Simulation summary

With HSE06 on r2SCAN geometries, we obtain for a Zn atom (bonded to 4 O; 2.98 Å from the defect) at an O vacancy holding one H (charge +1; as H on metal; the missing O was bonded to 1 In and 3 Zn; nearest metals Zn at 1.8 Å, Zn at 2.0 Å, In at 2.4 Å, Zn at 2.5 Å and Zn at 3.0 Å) in non-crystalline In-Zn oxide of metal composition In:Zn = 1:3 (remark: such values missed their lab check; a learned potential made the glass) a ⁶⁷Zn C_Q of -18.7 MHz. With r²SCAN, we obtain for a Zn atom (bonded to 4 O at 1.91 to 2.06 Å) (the higher in coupling of 2 such) in non-crystalline In-Zn oxide of metal composition In:Zn = 2:1 (sample 5, generated by quenching, no defect introduced) (remark: such values missed their lab check; a learned potential made the glass) a ⁶⁷Zn C_Q of 40.3 MHz and an electric-field-gradient (EFG) asymmetry η of 0.43. With r²SCAN, we obtain for a Zn atom (bonded to 4 O at 1.91 to 2.12 Å) in non-crystalline Ga-Zn oxide of metal composition Ga:Zn = 1:5 (sample 4, generated by quenching, no defect introduced) (remark: such values missed their lab check; a learned potential made the glass) a ⁶⁷Zn C_Q of 23.2 MHz and an electric-field-gradient (EFG) asymmetry η of 0.77. Calculations on a Zn atom (with a share of the trapped electrons; neighbours O at 1.88 and 2.01 Å; nearest metal Ga at 2.34 Å; 1.53 Å from the defect) at an O vacancy (charge 0; the missing O was bonded to 2 Ga and 1 Zn; nearest metals Zn at 1.5 Å, Ga at 1.9 Å, Ga at 2.4 Å, Ga at 2.9 Å and Zn at 3.2 Å) in non-crystalline Ga-Zn oxide of metal composition Ga:Zn = 1:2 with LAK on r2SCAN geometries (remark: such values missed their lab check; a learned potential made the glass; includes a lasting rearrangement of the glass) yield a ⁶⁷Zn C_Q of 48.7 MHz and an electric-field-gradient (EFG) asymmetry η of 0.34. With r²SCAN, we obtain for a Zn atom (bonded to 4 O; 3.36 Å from the defect) at an O vacancy holding one H (charge -1; as H on metal; the missing O was bonded to 4 Zn; nearest metals Zn at 1.7 Å, Zn at 1.8 Å, Zn at 1.9 Å, Zn at 2.1 Å and Zn at 3.2 Å) in amorphous In-Zn oxide (In:Zn = 1:5) (remark: such values missed their lab check; a learned potential made the glass; it may ionize in a larger cell; metals trap two of the electrons, and in HSE06 such forms are almost never as stable as charge +1) a ⁶⁷Zn C_Q of 26.7 MHz and an electric-field-gradient (EFG) asymmetry η of 0.44. With HSE06 on r2SCAN geometries, we obtain for a Zn atom (bonded to 4 O at 1.91 to 2.00 Å) in amorphous In-Ga-Zn-O (In:Ga:Zn = 1:3:6) (sample 6, generated by quenching, no defect introduced) (remark: such values missed their lab check; a learned potential made the glass; the sign means little, as η is near 1) a ⁶⁷Zn C_Q of -12.3 MHz. With LAK on r2SCAN geometries, we obtain for a Zn atom (bonded to 4 O; 3.44 Å from the defect) at interstitial H (charge -1; as H on metal; nearest metals Zn at 1.7 Å, Zn at 1.7 Å, Ga at 2.6 Å, Ga at 3.0 Å and Zn at 3.4 Å) in amorphous Ga-Zn oxide (Ga:Zn = 1:1) (remark: such values missed their lab check; a learned potential made the glass; the structure isn't a minimum in HSE06; usually not the lowest form at this charge) a ⁶⁷Zn C_Q of 21.2 MHz. Calculations on a Zn atom (bonded to 5 O at 1.99 to 2.22 Å) in amorphous In-Zn oxide (In:Zn = 1:2) (defect-free, quenched sample 3) with HSE06 on r2SCAN geometries (remark: such values missed their lab check; a learned potential made the glass; the sign means little, as η is near 1) yield a ⁶⁷Zn C_Q of -17.0 MHz. With r²SCAN, we obtain for a Zn atom (with a share of the trapped electrons; neighbours O at 2.01, 2.02 and 2.03 Å; nearest metal Zn at 2.56 Å; 1.86 Å from the defect) at an O vacancy with one H 3.7 Å away (charge -1; as H on metal; the missing O was bonded to 1 In and 2 Zn; the metals nearest to the vacant site are In at 1.7 Å, Zn at 1.8 Å, Zn at 1.9 Å, Zn at 2.5 Å and Zn at 3.2 Å) in low-density non-crystalline InGaZnO₄ (mass density 5.24 g/cm³) (remark: such values missed their lab check; a learned potential made the glass; metals trap two of the electrons, and in HSE06 such forms are almost never as stable as charge +1) a ⁶⁷Zn C_Q of -10.7 MHz and an electric-field-gradient (EFG) asymmetry η of 0.80. Calculations on a Zn atom (bonded to 4 O; 3.93 Å from the defect) at an O vacancy (charge 0; the missing O was bonded to 2 Ga and 1 Zn; nearest metals Ga at 1.5 Å, Ga at 1.6 Å, Zn at 2.2 Å, Zn at 3.6 Å and Zn at 3.6 Å) in amorphous In-Ga-Zn-O (In:Ga:Zn = 1:4:1) with LAK on r2SCAN geometries (remark: such values missed their lab check; a learned potential made the glass; the sign means little, as η is near 1) yield a ⁶⁷Zn C_Q of -15.2 MHz. With r²SCAN, we obtain for a Zn atom (bonded to 4 O; 3.59 Å from the defect) at interstitial H (charge -1; as a hydroxyl; nearest metals In at 2.4 Å, Ga at 2.5 Å, In at 2.5 Å, In at 2.6 Å and Zn at 2.7 Å) in amorphous In-Ga-Zn-O (In:Ga:Zn = 4:1:1) (remark: such values missed their lab check; a learned potential made the glass; it may ionize in a larger cell; metals trap two of the electrons, and in HSE06 such forms are almost never as stable as charge +1; includes a lasting rearrangement of the glass) a ⁶⁷Zn C_Q of 8.2 MHz and an electric-field-gradient (EFG) asymmetry η of 0.36. With HSE06 on r2SCAN geometries, we obtain for a Zn atom (bonded to 3 O and 1 H; to 4 O without the defect; 1.72 Å from the defect) at an O vacancy with one H 2.0 Å away (charge -1; as H on metal; the missing O was bonded to 1 In and 2 Ga; the metals nearest to the vacant site are In at 1.5 Å, Ga at 2.0 Å, Ga at 2.6 Å, Zn at 3.3 Å and Ga at 3.4 Å) in amorphous In-Ga-Zn oxide (In:Ga:Zn = 2:3:1) (remark: such values missed their lab check; a learned potential made the glass; it may ionize in a larger cell; metals trap two of the electrons, and in HSE06 such forms are almost never as stable as charge +1) a ⁶⁷Zn C_Q of 19.4 MHz.